First-principles data

Q: What does HSE06 give for lutetium cadmium tantalum oxide (LuCd2TaO6) in P21/c?
A: The calculated E_g is 4.06 eV.

Task: estimate the PBE result for As2O3 in P21/c.
Answer: crystal density 3.30 g/cm3, energy relative to the most stable decomposition products -116 meV/atom and cohesive energy (E_coh) 4.26 eV atom⁻¹
In the lab, As2O3 (arsenolite, Fd-3m) shows a density of 3.865 g/cm³ (X-ray density). In the lab, As2O3 (phase not stated) shows a cohesive energy of 4.16 eV per atom (heats of formation).